First-principles data

## tetragonal Cu3 Sb1 Se4 (I4̄2m, tetragonal)
r²SCAN results
phonon-limited resistivity at 300 K: 75.0 μΩ cm

## Sr2IrNbO6 (C2/m), electrons
r2SCAN + spin-orbit coupling results
highest power factor over relaxation time (300 K): 24 ×10¹⁰ W/(m K² s)
highest power factor over relaxation time (600 K): 47 ×10¹⁰ W/(m K² s)
highest power factor over relaxation time (900 K): 65 ×10¹⁰ W/(m K² s)

## PMCA copper zinc tin sulphide
HSE06 + spin-orbit coupling results
undoped Seebeck coefficient (a, 600 K): -380 μV/K
undoped Seebeck coefficient (a, 900 K): -250 μV/K
undoped Seebeck coefficient (c, 600 K): -395 μV/K
undoped Seebeck coefficient (c, 900 K): -263 μV/K

## monoclinic magnesium wolframate (P2/c, monoclinic), at T = 300 K
r²SCAN results
lattice thermal conductivity within one 100 nm grain (a): 5.2 W/(m K)
lattice thermal conductivity within one 100 nm grain (b): 4.3 W/(m K)
lattice thermal conductivity within one 100 nm grain (c): 4.4 W/(m K)